Computed values

Crystal, Symmetry, Case, Method, Remark, top zone-centre optical mode [cm⁻¹]
K₂Ag₂ThS₄, "C2/m, No. 12", -1.6% uniaxial strain along [100], r2SCAN, without LO-TO splitting, 286
ScY₃Ag₂, "P4/mmm, No. 123", -, MACE-MPA-0 (machine-learned potential), without LO-TO splitting, 164